Y-doped, O-deficient tetragonal ZrO2 (P42/nmc) with Y on 6.25% of cation sites and compensating vacancies on 1.56% of O sites, polar-phase (111) in-plane lattice, ε∥ = 0%, this phase in its lowest-energy epitaxial orientation, single quasirandom Zr30Y2O63 supercell by r²SCAN+rVV10 (remark: this method missed its lab check) => ΔE relative to the polar Pca2_1 film -0.5 meV per formula unit
Al(N(CH3)3) adsorbed on Rh(111) by r²SCAN+rVV10//rev-vdW-DF2 (remark: the same calculation in rev-vdW-DF2 missed its lab check; the slab's lower magnetic state isn't used) => formation energy referenced to solid Al and gas-phase CH4, NH3 and H2 0.01 eV
alpha-alumina in R-3c, carbon dopant on an oxygen site neighboring a nitrogen dopant on an oxygen site (C_O–N_O), charge +2, spin 1/2, about C1 symmetry, nucleus: N with 1 C at 1.41 Å and 4 Al at 1.92 to 2.25 Å, part of the defect, 1.41 Å from the atom with the most spin by DFT-HSE06 => integrated p spin density inside the atomic PAW sphere 0.083 electrons
amorphous InGaZnO4 (cooled at 270 K/ps), Zn atom (bonded to 4 O; to 5 O without the defect; 3.28 Å from the defect) at an O vacancy holding two H (charge +2; as one H on metal and a hydroxyl; the missing O was bonded to 1 In, 1 Ga and 2 Zn; nearest metals Ga at 1.8 Å, Zn at 2.1 Å, In at 2.3 Å, Zn at 2.5 Å and Zn at 3.3 Å) by LAK on r²SCAN geometries (remark: such values missed their lab check; a learned potential made the glass) => ⁶⁷Zn NMR quadrupolar coupling parameter C_Q 21.7 MHz